Computed values

gas-phase reaction Co(guan)3 → Co(guan)2 + guan, guan: N,N'-diisopropyl-2-dimethylamidoguanidinato | PBE0-D3(BJ) | shortest Co-N distance to the leaving ligand in the reactant: 1.959 Å | longest Co-N distance to the leaving ligand in the reactant: 1.971 Å | total Wiberg-Mayer bond order to the leaving ligand: 0.84 | Bader charge on the leaving ligand in the reactant: -0.45 e | electronic dissociation energy to unrelaxed fragments: 319 kJ/mol
gas-phase reaction Co(iPr-amd)2 → Co(iPr-amd) + iPr-amd, iPr-amd: N,N'-diisopropylacetamidinato | PBE0-D3(BJ) | shortest Co-N distance to the leaving ligand in the reactant: 2.012 Å | longest Co-N distance to the leaving ligand in the reactant: 2.016 Å | total Wiberg-Mayer bond order to the leaving ligand: 0.69 | Bader charge on the leaving ligand in the reactant: -0.61 e | electronic dissociation energy to unrelaxed fragments: 451 kJ/mol